Compound	Case	Method	Remark	¹¹⁵In NQCC (C_Q) [MHz]
a-InGaZnO₄ cooled at a rate of 3 × 10¹² K/s	In atom (bonded to 6 O; 3.57 Å from the defect) at interstitial H (charge -1; as H on metal; nearest metals Zn at 1.6 Å, Ga at 2.0 Å, Zn at 2.2 Å, Zn at 2.8 Å and Ga at 2.9 Å)	LAK on r2SCAN geometries	such values missed their lab check, which had only other elements; a learned potential made the glass; usually not the lowest form at this charge	177